r²SCAN+D3(BJ) run on ordered BaI1.5Br0.5 (space group P-4m2) finished: density = 4.540 g/cm³, mean distance to the nearest neighbour = 3.509 Å, lattice constant a = 5.750 Å, lattice constant c = 8.135 Å, mean distance from I to its 4 nearest neighbours = 3.535 Å, mean distance from Br to its 4 nearest neighbours = 3.483 Å
r2SCAN meta-GGA run on AgSnSeF (space group P4/nmm) finished: density = 6.904 g/cm³, mean distance to the nearest neighbour = 2.646 Å, lattice constant a = 4.059 Å, lattice constant c = 9.475 Å, mean distance from the Sn site to its 4 nearest neighbours = 2.504 Å
r2SCAN meta-GGA run on In4Ga2NPSb4 (space group Pmm2) finished: density = 5.706 g/cm³, mean distance to the nearest neighbour = 2.453 Å, lattice constant a = 4.192 Å, lattice constant b = 13.03 Å, lattice constant c = 6.023 Å, mean distance from In to its nearest neighbour = 2.356 Å
HSE06 hybrid DFT run on BaO2 (space group Immm) finished: density = 5.127 g/cm³, mean distance to the nearest neighbour = 1.884 Å, lattice constant a = 4.455 Å, lattice constant b = 4.706 Å, lattice constant c = 5.232 Å, mean distance from the Ba site to its 8 nearest neighbours = 2.735 Å [measured: BaO2 (tetragonal, I4/mmm): density 5.43 g/cm³]
r2SCAN meta-GGA run on ordered Rb0.5K0.5NaS (space group P4mm) finished: density = 2.418 g/cm³, mean distance to the nearest neighbour = 2.959 Å, mean distance from K to its 9 nearest neighbours = 3.455 Å, mean distance from Rb to its 9 nearest neighbours = 3.457 Å
r2SCAN meta-GGA run on Ca8AgAu3 (space group P422) finished: density = 4.728 g/cm³, mean distance to the nearest neighbour = 3.142 Å, lattice constant a = 7.314 Å, lattice constant c = 6.692 Å, mean distance from the Au site to its 10 nearest neighbours = 3.191 Å
DFT (PBEsol) run on Ba2La2O5 (space group C2/m) finished: density = 6.105 g/cm³, mean distance to the nearest neighbour = 2.426 Å, lattice constant a = 12.96 Å, lattice constant b = 4.349 Å, lattice constant c = 7.407 Å, β of the conventional cell = 124.5 °
r2SCAN meta-GGA run on NbAg4 (space group I4/m) finished: density = 10.09 g/cm³, mean distance to the nearest neighbour = 2.858 Å, lattice constant a = 6.409 Å, lattice constant c = 4.200 Å, mean distance from the Ag site to its 12 nearest neighbours = 2.902 Å
r2SCAN meta-GGA run on SrAg5 (space group F-43m) finished: density = 8.316 g/cm³, mean distance to the nearest neighbour = 2.958 Å, lattice constant a = 7.941 Å, mean distance from the Sr site to its 16 nearest neighbours = 3.330 Å [measured: SrAg5 (hexagonal, P6/mmm): density 8.16 g/cm³]
HSE06 hybrid DFT run on LuCuSe2 (space group R-3m) finished: density = 5.870 g/cm³, mean distance to the nearest neighbour = 2.404 Å, lattice constant a = 4.159 Å, lattice constant c = 22.46 Å, mean distance from the Lu site to its 6 nearest neighbours = 2.820 Å [measured: LuCuSe2 (trigonal, P-3): density 7.35 g/cm³ (X-ray)]
r2SCAN meta-GGA run on MoSiC2 (space group Pmn21) finished: density = 5.309 g/cm³, mean distance to the nearest neighbour = 1.918 Å, lattice constant a = 3.079 Å, lattice constant b = 6.584 Å, lattice constant c = 4.569 Å, mean distance from the Mo site to its 4 nearest neighbours = 2.051 Å
r2SCAN meta-GGA run on RbZnP (space group P63/mmc) finished: density = 3.856 g/cm³, mean distance to the nearest neighbour = 2.769 Å, lattice constant a = 4.081 Å, lattice constant c = 10.86 Å, mean distance from the Rb site to its 12 nearest neighbours = 3.594 Å
HSE06 hybrid DFT run on Pb5Mg2S5Se2 (space group R3m) finished: density = 6.713 g/cm³, mean distance to the nearest neighbour = 2.880 Å, lattice constant a = 4.104 Å, lattice constant c = 71.38 Å, mean distance from the Mg site to its 6 nearest neighbours = 2.788 Å
r2SCAN meta-GGA run on ZnMoN2 (space group P6_3/mmc) finished: density = 8.047 g/cm³, mean distance to the nearest neighbour = 2.130 Å, lattice constant a = 2.905 Å, lattice constant c = 10.69 Å, mean distance from the Zn site to its 6 nearest neighbours = 2.174 Å
r2SCAN meta-GGA run on Ta2Ru (space group P4/mmm) finished: density = 15.57 g/cm³, mean distance to the nearest neighbour = 2.762 Å, lattice constant a = 3.193 Å, lattice constant c = 9.684 Å, shortest distance from Ru to another atom = 2.727 Å
r2SCAN meta-GGA run on RhCo2Sn (space group P4/mmm) finished: density = 9.953 g/cm³, mean distance to the nearest neighbour = 2.689 Å, lattice constant a = 3.802 Å, lattice constant c = 3.918 Å, mean distance from the Co site to its 12 nearest neighbours = 2.716 Å